Calculated properties

When Ba2O6PbRu [P4/mmm] (uniaxial strain ∥ [100]: +2.4%) is calculated with SevenNet-0 (machine-learned potential), the mean atomic volume is 15.5 A^3/atom.
When TaP [P-6m2] is calculated with PBE, the mean atomic volume is 15.9 A^3/atom.
When MgO2Zn [P-4m2] is calculated with AM05, the mean atomic volume is 11.9 A^3/atom.
When BaO6SrZr2 [Amm2] is calculated with PBEsol, the mean atomic volume is 14.4 A^3/atom.